DFT results

According to GGA-PBEsol, TlY5Te4 in I4/m has a room-temperature resistivity of 39.7 μΩ-cm.

According to GGA-PBEsol, InNb2C MAX phase has a room-temperature resistivity of 20.1 μΩ-cm.

At the r²SCAN level, Ba2CaGe2N2 in P21/m shows a room-temperature resistivity of 52.0 μΩ-cm.

At the r²SCAN level, Al5Co2Ta in I4/mmm, tetragonal shows a room-temperature resistivity of 16.6 μΩ-cm.

According to GGA-PBEsol, TaSc3N4 in Cmmm, orthorhombic has a room-temperature resistivity of 15.1 μΩ-cm.

According to r²SCAN, ZnTi4N2 in Cmcm, orthorhombic has a room-temperature resistivity of 29.9 μΩ-cm.

At the GGA-PBEsol level, Lu6Te2S in P21/c, monoclinic shows a room-temperature resistivity of 206.5 μΩ-cm.

According to r²SCAN, InZr4C2 in Cmcm, orthorhombic has a room-temperature resistivity of 40.1 μΩ-cm.

At the r²SCAN level, Al5Cu3Sc2 in Cmc21, orthorhombic shows a room-temperature resistivity of 28.6 μΩ-cm.

At the r²SCAN level, V4CrOs in Cmmm shows a room-temperature resistivity of 6.6 μΩ-cm.

At the r²SCAN level, ZnTi2B2 in Cmmm, orthorhombic shows a room-temperature resistivity of 14.7 μΩ-cm.

According to GGA-PBEsol, B1 ScSe has a room-temperature resistivity of 40.7 μΩ-cm.

According to GGA-PBEsol, Nb3B3C in Cmcm, orthorhombic has a room-temperature resistivity of 24.3 μΩ-cm.

According to GGA-PBEsol, AlDyGe in Cmcm, orthorhombic has a room-temperature resistivity of 19.6 μΩ-cm.

At the r²SCAN level, Cu4Sr3Ge4 in Immm, orthorhombic shows a room-temperature resistivity of 31.7 μΩ-cm.

According to GGA-PBEsol, Ni2N in P4/mmm, tetragonal has a room-temperature resistivity of 43.3 μΩ-cm.

At the r²SCAN level, Lu2Ir3Si5 in Ibam shows a room-temperature resistivity of 95.6 μΩ-cm.

According to r²SCAN, Mo2Er2Si2C in C2/m, monoclinic has a room-temperature resistivity of 41.1 μΩ-cm.

At the r²SCAN level, Sn3Hf5B in P63/mcm, hexagonal shows a room-temperature resistivity of 63.7 μΩ-cm.

At the r²SCAN level, ZnNd3O in Cmcm, orthorhombic shows a room-temperature resistivity of 91.3 μΩ-cm.

At the r²SCAN level, Zr6C5 in C2/m, monoclinic shows a room-temperature resistivity of 20.5 μΩ-cm.

In the lab, Mo2C (hexagonal, P63/mmc) shows a resistivity of 97 μΩ cm. At the GGA-PBEsol level, Mo2C in P-31m, trigonal shows a room-temperature resistivity of 41.1 μΩ-cm.

According to r²SCAN, B19 Mg0.5Cd0.5 has a room-temperature resistivity of 6.5 μΩ-cm.

In experiments on NiSi (Pnma), the resistivity is 10.5 μΩ cm (298 K). According to r²SCAN, MnP-type NiSi in Pnma has a room-temperature resistivity of 9.3 μΩ-cm.

According to r²SCAN, Tl4Mg7La3 in Immm, orthorhombic has a room-temperature resistivity of 59.8 μΩ-cm.

At the r²SCAN level, Zr6C3O2 in C2/m, monoclinic shows a room-temperature resistivity of 30.2 μΩ-cm.

According to r²SCAN, LaCaSi4 in I-4m2, tetragonal has a room-temperature resistivity of 28.6 μΩ-cm.

At the GGA-PBEsol level, Sc5P4Se in I4/m, tetragonal shows a room-temperature resistivity of 14.2 μΩ-cm.

At the r²SCAN level, V3CP in Cmcm, orthorhombic shows a room-temperature resistivity of 52.9 μΩ-cm.

At the r²SCAN level, Sc2NCl2 in P-3m1, trigonal shows a room-temperature resistivity of 39.9 μΩ-cm.

According to r²SCAN, SnLa4Te3 in I4/mmm, tetragonal has a room-temperature resistivity of 28.4 μΩ-cm.

At the r²SCAN level, BaZn in Pm-3m shows a room-temperature resistivity of 27.6 μΩ-cm.